Formula  Space group  System  Functional  Remark  Initial-state Y 3d binding-energy shift from the perfect crystal (mean over 6 atoms 3.5 Å from the defect's centre) [eV]  Initial-state Y 3d binding-energy shift from the perfect crystal (mean over 3 atoms 4.0 Å from the defect's centre) [eV]
cubic yttrium oxide  Ia3̄, #206  substitutional Ti impurity at the Y site (TiY), defect charge +1, at the Y position coordinated by 6 oxygen atoms at 2.28 Å  r2SCAN  such values missed their lab check, which had only other elements  0.40  0.31